Computed values

Formula  Symmetry  Case  Functional  Formation energy [eV]
triclinic Ge8SSe6Te  P1  V_Ge (q = 0) (site 4 of 8), 32-atom cell, from the pure elements  PET-MAD-S 1.6 (machine-learned potential)  -0.2